DFT results

amorphous In-Ga-Zn-O (In:Ga:Zn = 2:1:2), hydroxyl's O at interstitial H (charge +1) / LAK ΔSCF on r²SCAN geometries (remark: a learned potential made the glass; some sites aren't minima in HSE06; some sites include a lasting rearrangement of the glass) / 1σ spread of the O 1s core-level binding-energy shift over 14 sites: 0.44 eV
gaseous Ru(Me-amd)2, name: bis(N,N'-dimethylacetamidinato)ruthenium / ωB97X-D3(BJ) / Hirshfeld partial charge on ruthenium: 0.33 e / Hirshfeld charge on each N,N'-dimethylacetamidinato ligand: -0.16 e / unpaired spin population on ruthenium from Hirshfeld analysis: 1.75 / Hirshfeld spin population on each N,N'-dimethylacetamidinato ligand: 0.13
Al-terminated θ-CuAl2(001) with subsurface interstitial F, the most weakly bound atom of an adsorbed layer of 9.6 F atoms/nm² (7 per cell), with the others left on the surface, most stable site 2.15 to 5 Å deep / r²SCAN+rVV10 on rescaled rev-vdW-DF2 geometries (remark: the same calculation in rev-vdW-DF2 missed its lab check on pure metals; the layer reconstructs the surface, and other reconstructions may be lower) / energy with respect to surface-adsorbed F: 1.43 eV
W(110) (clean surface), C atom (in CH3; bonded to 3 H, and to 3 W of the surface) of the adsorbed product of the step SiMe3* → SiMe2* + Me* (earlier: SiMe3(NMe2) dissociates at its bond to NMe2), coverage 0.88 per nm² / RPBE ΔSCF on r²SCAN+rVV10 geometries (remark: its lab check passed, but had no case like this; the product may have lower forms) / C 1s binding energy (referenced to the Fermi level, calibrated to one measured line): 284.58 eV
adatom of H on free-standing monolayer WSe2 (2H) under 2% biaxial tension / rev-vdW-DF2 (remark: the same atoms are lower as another defect; such values missed their lab check) / (0/+1) defect level above the top of the valence band: 0.81 eV / (0/+1) defect level below the bottom of the conduction band: 0.56 eV / Fermi-level position of the +1/0 charge-state transition, with the vacuum level as zero: -4.60 eV / (−1/0) defect level above the top of the valence band: 1.34 eV / (−1/0) defect level below the bottom of the conduction band: 0.02 eV / Fermi-level position of the 0/-1 charge-state transition, with the vacuum level as zero: -4.06 eV
reaction MoH(Cp)* → Mo(Cp)* + H* on Mo(111) / harmonic transition-state theory on rev-vdW-DF2 (remark: this method missed its lab check on barriers) / base-10 logarithm of the forward reaction rate constant in s⁻¹ at 200 °C: 11.9 / base-10 logarithm of the forward reaction rate constant in s⁻¹ at 300 °C: 12.1 / base-10 logarithm of the forward reaction rate constant in s⁻¹ at 400 °C: 12.3 / log10 of the reverse rate constant in s⁻¹ at 300 °C, per site at unit coverages: 10.5
CoCl + Br⁺ + 2e⁻ channel in the electron ionization of gas-phase CoClBr / PBE0-D3(BJ)//ωB97X-D3(BJ) (remark: not checked against measurements) / 0 K thermochemical limit for the reaction: 15.45 eV
bare Ru(0001) slab, (cyclopentadienyl)tris(dimethylamido)hafnium adsorbed on a full inhibitor layer of HCOOH (bound by HCOOH → CHO2* + ½ H2; 7.6 per nm²), less one molecule per cell,, 1.57 nm² cell / optB88-vdW//r²SCAN+rVV10 (remark: not checked against measurements) / energy of molecular adsorption, with negative values meaning bound: -1.20 eV
amorphous In-Zn oxide (In:Zn = 1:1), O atom (bonded to 1 In and 3 Zn at 1.92 to 2.35 Å), defect-free, quenched sample 2 / HSE06 on r²SCAN geometries (remark: such values missed their lab check; a learned potential made the glass) / oxygen-17 quadrupolar coupling C_Q: 3.87 MHz
a-SiO2 with a Si-CH3 coverage of 4.1 nm⁻², MoOCl4 adsorbed, 1.45 nm² cell, gas at 10 Pa / transition-state theory on ωB97M-V//r²SCAN+rVV10 (remark: not checked against measurements; one patch of a glass that a learned potential made; the slab may have a lower form) / common logarithm of the fraction of sites occupied by the intact molecule at equilibrium at 250 °C, disregarding reactions: -7.3
gaseous SiH3(NHMe), name: (methylamino)silane / ωB97M-V without VV10//ωB97X-D3(BJ) (remark: not checked against measurements) / mean electronic polarisability at zero frequency: 7.50 Å³
amorphous In-Ga-Zn-O (In:Ga:Zn = 1:2:1), In atom (neighbours O at 2.08, 2.11, 2.12, 2.16 and 2.17 Å; nearest metal Ga at 3.16 Å; 4.88 Å from the defect) at an O vacancy holding one H (charge 0; as H on metal; the missing O was bonded to 1 In and 2 Zn; nearest metals Zn at 1.8 Å, Zn at 1.8 Å, In at 2.6 Å, Ga at 3.3 Å and Ga at 3.7 Å) / r2SCAN (remark: a learned potential made the glass; this form is never the stable one in HSE06) / atomic s spin population ρs in the PAW sphere: 0.002 electrons / p component of the local spin magnetization in the PAW sphere: 0.002 electrons / d contribution to the atomic spin moment inside the PAW sphere: 0.001 electrons